compound & symmetry & case & theory & remark & result \\
\hline
ordered ZnGe0.5Si0.5N2 & #121 & - & PBEsol on HSE06 bands + spin-orbit coupling & - & isotropically averaged electron mobility μ_e at 300 K 774.5 cm²/(V s); μ_e,ab (300 K) 850.8 cm²/(V s); electron mobility μ_e in the c direction at 300 K 622.0 cm²/(V s); μ_n (∥ stress, 300 K) 622.0 cm²/(V s); electron mobility μ_e at 300 K averaged over directions normal to the stress axis 850.8 cm²/(V s); μ_h (300 K, directional average) 31.56 cm²/(V s) \\
MgZn2Hg3Se4Te2 & Cm & - & r2SCAN+D3(BJ) & - & average volume per atom 28.0 Å^3/atom \\
ScZrZnCd & I4/mmm & on the lattice of YZrZnCd & DFT-PBEsol & without LO-TO splitting & highest optical phonon frequency at Γ 208 cm^-1 \\
ordered In0.2Ga0.4Al0.4Sb & #119 & - & PBEsol0 & - & wavenumber of the lowest-lying optical phonon at the Brillouin zone centre (negative if imaginary) 43.10 cm^-1 \\